First-principles data

diamond (carbon), vacancy neighboring a silicon substitutional (V(C)–Si(C)), spin magnetic moments of 1 and 2 μB in charge states +1 and 0, respectively | r2SCAN (remark: one charge would lose its carrier to a band) | offset ΔQ of the potential energy curve minima for charge states +1 and 0 0.13 amu^½ Å | peak atomic displacement for the +1/0 charge-state pair 0.01 Å
wurtzite gallium nitride, hydrogen interstitial neighboring a phosphorus atom occupying a nitrogen lattice site (H(i)–P(N)), total spin moment of 1 μB in the 0 charge state and 0 μB in the -1 charge state, with a metastable structure in the -1 charge state | HISS (remark: one charge is never the lowest (negative U)) | offset ΔQ of the potential energy curve minima for charge states 0 and -1 2.35 amu^½ Å | peak atomic displacement for the 0/-1 charge-state pair 0.54 Å